When Al2 La1 Mg9 (I41/amd, #141) is calculated with r2SCAN, the states at the Fermi level is 0.52 per eV per atom. We ran r2SCAN on Ge1 Hf2 Rh1 (P21/m, #11) and found that its states at the Fermi level is 0.74 per eV per atom. When LaBi3 (I4/mmm) is calculated with r²SCAN+rVV10, the states at the Fermi level is 0.64 per eV per atom. We ran r2SCAN on Ga1 Ir1 Mg4 (I4/mcm, #140) and found that its states at the Fermi level is 0.38 per eV per atom.